DFT results

Q: What does optB88-vdW//rev-vdW-DF2 give for H transfer from adsorbed cyclo[CCH2CCHCHCHCHCH] to the Si-terminated PtSi(011) surface (indexed with b < a < c) to form adsorbed cyclo[CCCH2CCHCHCHCH] (remark: the same calculation in rev-vdW-DF2 missed its lab check)?
A: The activation energy from the adsorbed reactant is 1.28 eV.

Task: estimate the optB88-vdW//rev-vdW-DF2 result for the CH3CH2CH3* → CH3CH2CH2* + H* step on the Si-terminated IrSi(011) slab (axes b < a < c) (remark: the same calculation in rev-vdW-DF2 missed its lab check).
Answer: activation energy from the adsorbed reactant 1.21 eV and saddle-point energy with respect to the gaseous reactant 0.79 eV